We ran r²SCAN+rVV10 on the (001) surface of scheelite holmium arsenate (remark: 4f levels left out) and found that its ionization energy is 7.77 eV.

When Ag2HgGeSeS3 (space group No. 7) is calculated with r²SCAN+rVV10, the mass per unit volume is 5.87 g/cc, the formation energy ΔEcp relative to the most competing phases is 9 meV per atom and the cohesive energy of the solid is 3.16 eV per atom.

We ran phonons at Γ and the response to a field (r²SCAN+rVV10) on Zn2BeO3 (space group No. 44) and found that its static permittivity entered in the AMSET transport calculation is 8.7 and its polar phonon effective energy ħω_eff is 80 meV.

When the (130) surface of BaLaCuTe3 (space group No. 63) is calculated with DFT-r2SCAN, the ionization energy is 4.28 eV.

When KSrBAs2O8 (space group No. 9) is calculated with DFT-HSE06, the computed lowest direct bandgap is 6.03 eV and the computed band gap with SOC is 6.03 eV.

We ran Eliashberg theory (on r²SCAN's linear response, with PBEsol's spin-orbit correction) on Sc3SiTe2 (space group No. 71) and found that its Sommerfeld coefficient γ (r2SCAN, SOC-corrected where applicable) is 7.56 mJ/(mol K²), its superconducting transition temperature from anisotropic Eliashberg theory in r2SCAN, including any correction for spin-orbit coupling is 0.0 K, its r2SCAN electron-phonon coupling constant λ including any spin-orbit correction is 0.23, its r2SCAN superconducting transition temperature from isotropic Eliashberg theory including any spin-orbit correction is 0.0 K, its λep⟨(ħω)²⟩ is 111 meV² and its α²F-weighted log-average phonon energy from r2SCAN, including any correction for SOC is 17.8 meV.

We ran DFT-r2SCAN on the (111) surface of Ti4SnO10 (space group P-1) and found that its specific surface energy is 0.93 J m-2.

We ran DFT-r2SCAN on Sc2Zr5O13 (space group R3) (remark: without LO-TO splitting) and found that its highest-frequency Γ mode without LO–TO splitting is 712 1/cm.